First-principles data

DFT (PBE) gives AlN (Fm-3m) (-3% biaxial strain in the (001) plane, other dimensions held) a computed electronic band gap of 4.79 eV. As measured, unstrained AlN (P63mc) has a band gap of 6.0 eV (direct).
SevenNet-0 (machine-learned potential) gives trigonal WAlN₂ (No. 156) a volume per atom of 11.6 Å3/atom.
MACE-MPA-0 (machine-learned potential) predicts that PdCuTi4 (P4/mmm) has a volume per atom of 18.5 Å3/atom.
DFT (PBEsol) predicts that cubic YLu₃Ni₄Sb₄ (No. 215) (at 6 GPa) (remark: without LO-TO splitting) has a maximum zone-center phonon frequency (no LO-TO splitting) of 241 1/cm.
PBE+D3(BJ) gives HfZrSSe3 (P3m1) (-1.5% biaxial strain in the (0001) plane) a strain-induced change in total energy of 5.070 meV per atom and a mean in-plane stress σ∥ (positive = tensile) of -2.266 GPa.
DFT (r2SCAN) predicts that monoclinic Li₄Nb₃Mn₃Te₂O₁₆ (No. 8) (-2.4% uniaxial strain along [010]) (remark: not the ground state) has a net magnetization of 0.52 Bohr magnetons per atom.
DFT (r2SCAN) predicts that orthorhombic CdB₄Ga (No. 47) has a DOS within ~0.2 eV of EF of 0.233 states/eV per atom.
DFT (PBEsol) predicts that monoclinic ordered Ge₁.₅Si₁.₅N₄ (No. 5) (remark: doubtful) has a directional harmonic mean hole mass ⟨1/mh*⟩⁻¹ of 1.351 m_e.
DFT (PBEsol) gives orthorhombic La₂PdAuSi₄ (No. 38) a volume per atom of 19.7 Å3/atom.
DFT (LDA) gives orthorhombic CuHgSBr (No. 51) (+2% biaxial strain in the (100) plane) an average electron effective mass of 0.31 m_e.
MACE-MPA-0 (machine-learned potential) predicts that V4ZnC3 (P63/mmc) has a volume per atom of 10.5 Å3/atom.
rVV10 gives hexagonal TaWSe₄ (No. 187) a DOS within ~0.2 eV of EF of 0.447 states/eV per atom.